Computed values

Nb3MoV8 in P-4m2; DFT-LDA (remark: doubtful: it includes the strain energy of another functional's geometry); energy of mixing from NbV2 and MoV2 in the Fd-3m structure -13.11 meV/atom
NbMoV4 in I-4m2; DFT-LDA (remark: doubtful: it includes the strain energy of another functional's geometry); energy of mixing from NbV2 and MoV2 in the Fd-3m structure -24.63 meV/atom